DFT results

Al<sub>3</sub>As<sub>4</sub>In<sub>2</sub>N [Imm2, orthorhombic]
functional: GGA-PBEsol
ΔE<sub>f</sub>: -0.26 eV atom⁻¹

Ir<sub>7</sub>W [Fm-3m, cubic]
functional: SevenNet-0 (machine-learned potential)
ΔE<sub>f</sub>: -0.09 eV atom⁻¹

Br<sub>2</sub>ClIn<sub>2</sub>Rb [I4/mmm, tetragonal]
functional: GGA-PBEsol
ΔE<sub>f</sub>: -1.11 eV atom⁻¹

Pt<sub>3</sub>S<sub>6</sub>Se<sub>2</sub>Sn [P3m1, trigonal]
functional: rVV10
ΔE<sub>f</sub>: -0.44 eV atom⁻¹